First-principles data

## KTaO2S [P4mm]
DFT-PBE results
volume per atom: 18.9 Å^3/atom

## Bi3 Sb1 Te6 [R-3m]
GFN1-xTB (tight binding) results
volume per atom: 30.2 Å^3/atom